Simulation summary

Pb2HfTiO6 in P4/mmm by PBE -> formation enthalpy -2.35 eV atom⁻¹
cubic cesium tin chloride in Pm-3m, No. 221 by PBEsol+D3(BJ) -> bulk modulus B_0 28 GPa